Simulation summary

Compound & Space group & Functional & Formation enthalpy [eV atom⁻¹] \\
\hline
YPdIn$_2$ & I4mm & r2SCAN & -0.8 \\